Calculated properties

G0W0@ωB97X-D3(BJ)//ωB97X-D3(BJ) predicts that gaseous AlMe2I (name: iododimethylaluminium) has an ionization energy of occupied level 1, counted from the highest, degenerate levels grouped of 9.6 eV.

G0W0@ωB97X-D3(BJ)//ωB97X-D3(BJ) predicts that gaseous Hf(NH2)(NMe2)3 (name: amidotris(dimethylamido)hafnium) (remark: not checked against measurements) has an ionization energy of occupied level 1, counted from the highest, degenerate levels grouped of 7.9 eV, an ionization energy of occupied level 2, counted from the highest, degenerate levels grouped of 8.1 eV, an ionization energy of occupied level 3, counted from the highest, degenerate levels grouped of 8.3 eV, an ionization energy of occupied level 4, counted from the highest, degenerate levels grouped of 9.1 eV, an ionization energy of occupied level 5, counted from the highest, degenerate levels grouped of 11.0 eV and an ionization energy of occupied level 6, counted from the highest, degenerate levels grouped of 12.4 eV.

G0W0@ωB97X-D3(BJ)//ωB97X-D3(BJ) predicts that gaseous BCl2(OSiMe3) (name: dichloro(trimethylsiloxy)borane) has an ionization energy of occupied level 1, counted from the highest, degenerate levels grouped of 11.2 eV, an ionization energy of occupied level 2, counted from the highest, degenerate levels grouped of 11.2 eV, an ionization energy of occupied level 3, counted from the highest, degenerate levels grouped of 11.5 eV, an ionization energy of occupied level 4, counted from the highest, degenerate levels grouped of 11.9 eV, an ionization energy of occupied level 5, counted from the highest, degenerate levels grouped of 12.4 eV and an ionization energy of occupied level 6, counted from the highest, degenerate levels grouped of 12.5 eV.

G0W0@ωB97X-D3(BJ)//ωB97X-D3(BJ) predicts that gaseous SH (name: sulfanyl radical) (remark: not checked against measurements) has an ionization energy of occupied level 1, counted from the highest, degenerate levels grouped of 10.3 eV, an ionization energy of occupied level 2, counted from the highest, degenerate levels grouped of 10.8 eV, an ionization energy of occupied level 3, counted from the highest, degenerate levels grouped of 12.2 eV, an ionization energy of occupied level 4, counted from the highest, degenerate levels grouped of 14.3 eV, an ionization energy of occupied level 5, counted from the highest, degenerate levels grouped of 14.8 eV and an ionization energy of occupied level 6, counted from the highest, degenerate levels grouped of 22.3 eV.

G0W0@ωB97X-D3(BJ)//ωB97X-D3(BJ) gives gaseous ZnHCl (name: chlorohydridozinc) an ionization energy of occupied level 1, counted from the highest, degenerate levels grouped of 11.6 eV.

G0W0@ωB97X-D3(BJ)//ωB97X-D3(BJ) gives gaseous WF5(OtBu) (name: (tert-butoxo)pentafluorotungsten) (remark: not checked against measurements) an ionization energy of occupied level 1, counted from the highest, degenerate levels grouped of 12.2 eV, an ionization energy of occupied level 2, counted from the highest, degenerate levels grouped of 13.8 eV, an ionization energy of occupied level 3, counted from the highest, degenerate levels grouped of 14.1 eV, an ionization energy of occupied level 4, counted from the highest, degenerate levels grouped of 14.3 eV, an ionization energy of occupied level 5, counted from the highest, degenerate levels grouped of 14.4 eV and an ionization energy of occupied level 6, counted from the highest, degenerate levels grouped of 14.4 eV.

G0W0@ωB97X-D3(BJ)//ωB97X-D3(BJ) predicts that gaseous Cr(CO)4(NMe3) (name: tetracarbonyl(trimethylamine)chromium) (remark: not checked against measurements) has an ionization energy of occupied level 1, counted from the highest, degenerate levels grouped of 7.1 eV, an ionization energy of occupied level 2, counted from the highest, degenerate levels grouped of 7.3 eV, an ionization energy of occupied level 3, counted from the highest, degenerate levels grouped of 11.0 eV, an ionization energy of occupied level 4, counted from the highest, degenerate levels grouped of 13.2 eV, an ionization energy of occupied level 5, counted from the highest, degenerate levels grouped of 13.3 eV and an ionization energy of occupied level 6, counted from the highest, degenerate levels grouped of 13.7 eV.

G0W0@ωB97X-D3(BJ)//ωB97X-D3(BJ) predicts that gaseous TiCp2Me (name: bis(cyclopentadienyl)(methyl)titanium) (remark: not checked against measurements) has an ionization energy of occupied level 1, counted from the highest, degenerate levels grouped of 6.5 eV, an ionization energy of occupied level 2, counted from the highest, degenerate levels grouped of 8.5 eV, an ionization energy of occupied level 3, counted from the highest, degenerate levels grouped of 8.6 eV, an ionization energy of occupied level 4, counted from the highest, degenerate levels grouped of 9.0 eV, an ionization energy of occupied level 5, counted from the highest, degenerate levels grouped of 9.0 eV and an ionization energy of occupied level 6, counted from the highest, degenerate levels grouped of 9.3 eV.

G0W0@ωB97X-D3(BJ)//ωB97X-D3(BJ) gives gaseous SnMe3I (name: iodotrimethyltin) an ionization energy of occupied level 1, counted from the highest, degenerate levels grouped of 9.3 eV.

G0W0@ωB97X-D3(BJ)//ωB97X-D3(BJ) predicts that gaseous Pt(CO)2(thf) (name: dicarbonyl(tetrahydrofuran)platinum) (remark: not checked against measurements) has an ionization energy of occupied level 1, counted from the highest, degenerate levels grouped of 8.5 eV, an ionization energy of occupied level 2, counted from the highest, degenerate levels grouped of 8.8 eV, an ionization energy of occupied level 3, counted from the highest, degenerate levels grouped of 9.0 eV, an ionization energy of occupied level 4, counted from the highest, degenerate levels grouped of 9.9 eV, an ionization energy of occupied level 5, counted from the highest, degenerate levels grouped of 11.1 eV and an ionization energy of occupied level 6, counted from the highest, degenerate levels grouped of 12.5 eV.

G0W0@ωB97X-D3(BJ)//ωB97X-D3(BJ) predicts that gaseous Co(SiH3)(CO)3 (name: tricarbonyl(silyl)cobalt) (remark: not checked against measurements) has an ionization energy of occupied level 1, counted from the highest, degenerate levels grouped of 8.2 eV, an ionization energy of occupied level 2, counted from the highest, degenerate levels grouped of 9.2 eV, an ionization energy of occupied level 3, counted from the highest, degenerate levels grouped of 9.4 eV, an ionization energy of occupied level 4, counted from the highest, degenerate levels grouped of 9.7 eV, an ionization energy of occupied level 5, counted from the highest, degenerate levels grouped of 12.9 eV and an ionization energy of occupied level 6, counted from the highest, degenerate levels grouped of 13.6 eV.